r²SCAN+rVV10 predicts that HfCl4 adsorbed on a full inhibitor layer of (dimethylamino)trimethylsilane (bound by SiMe3(NMe2) → SiC5H14N* + ½ H2; 1.8 per nm²) on clean (111) facet of Pt (cell footprint 1.67 nm²) (remark: it binds more strongly between the inhibitors) has a minimum Hf(molecule)–H(inhibitor) distance of 2.82 angstrom, a precursor Hf height above the top non-hydrogen atom of the undisturbed layer of 1.0 angstrom and a total Bader charge of the adsorbed molecule of -0.02 e. RPBE//rev-vdW-DF2 gives the cleavage of HCl* to Cl* + H* on Mo(110) with a preadsorbed C adlayer of areal density 5.3 nm⁻² (1.12 nm² of surface per periodic cell) (remark: the layer has a lower arrangement that the search missed; any barrier to entering the layer is left out; the saddle is mainly another motion than the bond's breaking) a transition-state energy referenced to the vapor-phase reactant of 0.09 eV. B2GP-PLYP-D3(BJ)//ωB97X-D3(BJ) predicts that the gas-phase dissociative ionization e⁻ + ZrCl3(NHtBu) → ZrCl2(NHtBu)⁺ (rearranged) + Cl + 2 e⁻ (remark: not checked against measurements) has a thermodynamic threshold energy at 0 K of 11.60 eV. r²SCAN on PBEsol geometries gives randomly placed Al vacancies in LiAl (space group Fd-3m) (6.2 per 100 lattice sites, or 12% of the Al sites) (remark: many defects may have changed form on relaxing) an approximate relative contribution of lithium to the PDOS at E_F of 33 % and an approximate relative contribution of aluminum to the PDOS at E_F of 67 %.